First-principles data

We ran HSE on Te substituting for I (site 1 of 2) in BaSrTl2I6 [R3] (16.7% Te) and found that its calculated largest energy gap near the Fermi level is 2.795 eV and its calculated highest occupied to lowest unoccupied eigenvalue gap is 0.000 eV.
When a neutral N-on-Ag antisite in AgCN4H4 [#2] (40-atom simulation cell) is calculated with r2SCAN+D4, the calculated largest energy gap near the Fermi level is 1.826 eV and the calculated highest occupied to lowest unoccupied eigenvalue gap is 0.784 eV.
We ran HSE on neutral thallium on the potassium site (TlK) in Rb2KTlBr4 [P2/m, No. 10] (32-atom supercell) and found that its calculated largest energy gap near the Fermi level is 4.587 eV and its calculated highest occupied to lowest unoccupied eigenvalue gap is 4.587 eV.
We ran DFT-LDA on selenium incorporated on the sulfur sublattice (SeS) (site 2 of 4) in SnPtS4 [P3m1, No. 156] (1 out of 16) and found that its calculated largest energy gap near the Fermi level is 0.508 eV and its calculated highest occupied to lowest unoccupied eigenvalue gap is 0.508 eV.